First-principles data

NbWSiP (No. 44) / hybrid DFT (HSE06) / DOS near E<sub>F</sub> (about ±0.2 eV): 0.136 states/eV per atom
Mg3Pt2Cu (Cmmm) / hybrid DFT (HSE06) / DOS near E<sub>F</sub> (about ±0.2 eV): 0.276 states/eV per atom
CsF<sub>2</sub> (No. 139) / DFT-PBEsol / DOS near E<sub>F</sub> (about ±0.2 eV): 0.462 states/eV per atom / mean Fermi velocity ⟨v<sub>F</sub>⟩: 4.954 10⁵ m/s
Nb2TiAu2 (I4/mmm) / optB88-vdW / DOS near E<sub>F</sub> (about ±0.2 eV): 0.957 states/eV per atom